compound  case  functional  remark  segregation energy E_seg relative to the centre of the film (negative if favourable) [eV per Gd]
a free-standing (001) film of 6 cation layers cut from antipolar orthorhombic (Pbca) Hf0.5Zr0.5O2  indexed on a 10.0 × 5.2 × 5.1 Å cell, Hf and Zr in alternate planes, bare, doped with 2 Gd for Hf and 1 O vacancy per 53 Å² cell, dopants in the second cation layer  one-shot HSE06 on r2SCAN+rVV10 orbitals and geometries  the same calculation in r2SCAN+rVV10 missed its lab check; includes a lasting rearrangement of the host; the doped film is only metastable with the dopants in the middle; includes a rearrangement of a face with the dopants in the middle  -0.607
free-standing rutile (P42/mnm) TiO2(110) slab with 6 cation layers  bare 2×1 supercell of 38 Å² with 2 Gd substituting for Ti and 1 O vacancy, dopants in cation layer 2 from the surface  PBEsol on r2SCAN+rVV10 geometries  the same calculation in r2SCAN+rVV10 missed its lab check  -0.234